Computed values

crystal, symmetry, case, experiment, functional, result
Sc3Ir2Zn, "P4/mmm, tetragonal", -, -, DFT-PBEsol, density of states within about 0.4 eV of the Fermi energy 0.478 states/eV per atom
GeSi7, "R-3m, rhombohedral", under +0.8% of biaxial strain in the (0001) plane ({111} on the underlying cubic axes), -, r²SCAN+D3(BJ), density of states within about 0.4 eV of the Fermi energy 0.448 states/eV per atom
HfRhGe, "P31m, trigonal", -, -, DFT-PBEsol, density of states within about 0.4 eV of the Fermi energy 0.588 states/eV per atom
WCu4, Pm, "neutral Cu-on-W antisite (14-fold site), 30-atom cell", -, DFT-HSE06, density of states within about 0.4 eV of the Fermi energy 0.401 states/eV per atom
1T-TiS2, -, -, -, rVV10, density of states within about 0.4 eV of the Fermi energy 0.247 states/eV per atom
Ge3Si3C4, C2, "Ga substituting for Si (site 3 of 3), 1 in 15", -, DFT-PBEsol, density of states within about 0.4 eV of the Fermi energy 0.144 states/eV per atom
W2TiMoTe8, "P1, triclinic", -, -, DFT-r2SCAN, density of states within about 0.4 eV of the Fermi energy 0.437 states/eV per atom
SrMg6Ge2, P4/mmm, "Ga substituting for Ge, 1 in 8", -, DFT-PBEsol, density of states within about 0.4 eV of the Fermi energy 0.354 states/eV per atom
Sr2Pt4Si3, "C2, monoclinic", -, -, DFT (LDA), density of states within about 0.4 eV of the Fermi energy 0.547 states/eV per atom
L10 NiFe, P4/mmm, -, "Fe0.5Ni0.5 (alloy, Fm-3m): ordered moment 2.6 μB (for Fe, neutron diffraction and magnetometry)", DFT-HSE06, density of states within about 0.4 eV of the Fermi energy 0.528 states/eV per atom; spin polarization P close to the Fermi level -62.64 %; largest on-site spin moment 3.257 μ_B
RuRhPt2Al4, P4mm, "neutral Al vacancy (next to 6 Al, 4 Pt and 4 Ru), 32-atom cell", -, TM, density of states within about 0.4 eV of the Fermi energy 0.355 states/eV per atom
Ti3MnRh2, "P4/mmm, tetragonal", -, -, r²SCAN+rVV10, density of states within about 0.4 eV of the Fermi energy 0.693 states/eV per atom